DFT (PBEsol) predicts that a Sc2InN3(010) slab (Pmmn, orthorhombic) (4.5 Å film) has an electron affinity of 2.67 eV.

WC predicts that a Pb3S2Se(010) slab (P2_1/m, monoclinic) (4.2 Å film) has an electron affinity of 3.09 eV.

HISS gives a Mg2Cd3SSe4(11-20) slab (R3m, rhombohedral) (4.2 Å film) an electron affinity of 3.29 eV.

r2SCAN+D4 predicts that a trigonal K2SiH6(11-20) slab (5.3 Å film) has an electron affinity of 1.69 eV.

MS-PBEl gives a Li2CdSiS4(100) slab (I-4, tetragonal) (14.0 Å film) an electron affinity of 2.63 eV.

HSE06 hybrid DFT gives a Gd2Te3(100) slab (Pnma, orthorhombic) (11.9 Å film) an electron affinity of 5.24 eV.

HSE12 predicts that a (001) film of CaPtH4 (about 10 Å thick (on the ordered crystal's own axes)) has an electron affinity of 4.24 eV.

r2SCAN+rVV10 gives a LaCuS2(11-20) slab (P3m1, trigonal) (6.1 Å film) an electron affinity of 2.60 eV.

SOGGA predicts that a Pb5Sn2S7(001) slab (P-1, triclinic) (9.2 Å film) has an electron affinity of 3.96 eV.

DFT (PBEsol) predicts that a post-perovskite MgGeO3(110) slab (Cmcm, orthorhombic) (8.1 Å film) has an electron affinity of 4.26 eV.

HSE06 hybrid DFT predicts that the (010) surface of Sn2Si5C (Cm) (7.7 Å film) (remark: doubtful) has an electron affinity of 4.74 eV.

DFT (PBEsol) predicts that the (0001) surface of Na3ScBr6 (P-31c) (19.4 Å film) has an electron affinity of 4.37 eV.

r2SCAN+rVV10 predicts that the (010) surface of MgVO3 (Cmcm) (5.1 Å film) has an electron affinity of 3.33 eV.

r2SCAN meta-GGA gives the (11-20) surface of CsMnVCl6 (P312) (6.3 Å film) an electron affinity of 5.02 eV.

HSEsol gives the point defect V_Se⁰ (next to 1 Sn and 2 Ti) in a sheet of ZrTi2SnSe8 (24-atom cell) (remark: doubtful) an electron affinity of 5.10 eV.

PBEsol+D3(BJ) gives a BaGaAl(100) slab (P4/nmm, tetragonal) (4.4 Å film) an electron affinity of 2.58 eV.

r2SCAN+rVV10 gives a PbAl2TiO6(001) slab (C2/c, monoclinic) (11.1 Å film) an electron affinity of 3.41 eV.

r2SCAN+D3(BJ) predicts that a Li3NbO4(100) slab (I4/mmm, tetragonal) (8.2 Å film) has an electron affinity of 3.10 eV.

DFT-LDA gives the (11-20) surface of Cs2LiIrBr6 (P-3m1) (14.9 Å film) an electron affinity of 3.87 eV.

vdW-DF-C09 gives an AgPbAsS3(001) slab (P2_1/c, monoclinic) (3.6 Å film) an electron affinity of 3.57 eV.

r2SCAN meta-GGA gives a CdGaSbTe(11-20) slab (R3m, rhombohedral) (4.4 Å film) an electron affinity of 3.56 eV.

HISS predicts that a sheet of RhPCl2 (P3m1, trigonal) (1 layer) (remark: doubtful) has an electron affinity of 4.49 eV.

HSE06 hybrid DFT gives the (100) surface of Sc2Te3 (Fddd) (4.1 Å film) an electron affinity of 3.94 eV.

DFT-LDA predicts that a CdHgZn3Se5(100) slab (Imm2, orthorhombic) (4.1 Å film) has an electron affinity of 3.77 eV.